Crystal, Case, Theory, Remark, "Occupied KS level of H measured from the conduction-band minimum, q = -1 [eV]"
"hydrogen interstitial defect in a-Sn-Zn-O, Sn/Zn = 1/1", "N = 5 sites, environment 1 Sn + 1 Zn, mean", HSE06, a learned potential made the glass; probably too shallow; leaves out levels buried in the valence band, -1.94